DFT results

With PBE-1/2, we obtain for Cu2B2SeS3 in C2 a lowest vertical gap relative to Eg with the PBE-1/2 self-energy correction of 0.02 eV.